Simulation summary

PET-MAD-S 1.6+D3(BJ) (machine-learned potential) run on cubic perovskite caesium cadmium fluoride (Pm-3m, no. 221), +1% axial strain in the [110] direction (remark: without LO-TO splitting) finished: ω_max(Γ) = 394 cm^-1
SevenNet-l3i5 (machine-learned potential) run on HfO6PbSrTi (Pmm2, no. 25) (remark: without LO-TO splitting) finished: ω_max(Γ) = 757 cm^-1
MACE-MPA-0 (machine-learned potential) run on PbSc2TiO6 (R32) (remark: without LO-TO splitting) finished: ω_max(Γ) = 697 cm^-1
GGA-PBEsol run on CdMgTe2 (P3m1), +1.6% biaxial strain in the (0001) plane (remark: without LO-TO splitting) finished: ω_max(Γ) = 238 cm^-1
rigid-ion Morse (force field) run on SnGe2SiO8 (Immm) (remark: without LO-TO splitting) finished: ω_max(Γ) = 1001 cm^-1
GGA-PBE run on AlCu (P6_3/mmc, no. 194) (remark: doubtful; without LO-TO splitting) finished: ω_max(Γ) = 270 cm^-1
GGA-PBEsol run on In2Ga3N5 (R3m) (remark: without LO-TO splitting) finished: ω_max(Γ) = 697 cm^-1
EAM (force field) run on AlCoCu (F-43m, no. 216) (remark: without LO-TO splitting) finished: ω_max(Γ) = 265 cm^-1